Simulation summary

H2 dissociation (H2* → 2 H*) on Ru(0001) with 2.5 preadsorbed acac ligands per nm², 1.59 nm² cell, acac: acetylacetonate
functional: harmonic transition-state theory on optB88-vdW//rev-vdW-DF2
remark: the same calculation in rev-vdW-DF2 missed its lab check on clean surfaces' barriers
log10 of the forward rate constant in s⁻¹ at 200 °C: 13.0
log10 of the forward rate constant in s⁻¹ at 300 °C: 13.1
log10 of the forward rate constant in s⁻¹ at 400 °C: 13.1
base-10 logarithm of the per-site reverse rate constant in s⁻¹ at 300 °C and unit coverages: 7.2
decadic logarithm of the reactive sticking coefficient at 300 °C in the absence of blocking by the layer: 0.0

scission of surface-bound CCHCC into surface-bound CHC and C2 on Mo(110)
functional: harmonic transition-state theory on rev-vdW-DF2
remark: this method missed its lab check on barriers
log10 of the forward rate constant in s⁻¹ at 200 °C: 10.0
log10 of the forward rate constant in s⁻¹ at 300 °C: 10.5
log10 of the forward rate constant in s⁻¹ at 400 °C: 10.9
base-10 logarithm of the per-site reverse rate constant in s⁻¹ at 300 °C and unit coverages: 1.4